Rb2MnSiSe4 (Fddd) by r2SCAN+rVV10 → energy above the convex hull 38 meV/atom, atomisation energy per atom 3.66 eV/atom, crystal density 3.80 g/cc